Simulation summary

According to HSE06 on r2SCAN geometries, an O atom (bonded to 3 In and 1 Zn; to 3 In without the defect; 3.15 Å from the defect) at interstitial H (charge -1; as a hydroxyl; nearest metals Zn at 2.6 Å, In at 2.7 Å, In at 2.8 Å, In at 3.0 Å and Ga at 3.2 Å) in amorphous In-Ga-Zn oxide (In:Ga:Zn = 2:2:1) (remark: such values missed their lab check; a learned potential made the glass; metals trap two of the electrons, and in HSE06 such forms are almost never as stable as charge +1; includes a lasting rearrangement of the glass) has a quadrupole coupling C_Q of ¹⁷O of -3.01 MHz. According to r2SCAN+rVV10//rev-vdW-DF2, AlH2(iPr-amd) adsorbed on Al/Ni-terminated NiAl(110) (iPr-amd: N,N'-diisopropylacetamidinate) (remark: the same calculation in rev-vdW-DF2 missed its lab check on binding energies) has a harmonic free energy of adsorption at 10 Pa (200 °C) of -1.31 eV, a harmonic free energy of adsorption at 10 Pa (300 °C) of -1.02 eV and a harmonic free energy of adsorption at 10 Pa (400 °C) of -0.73 eV.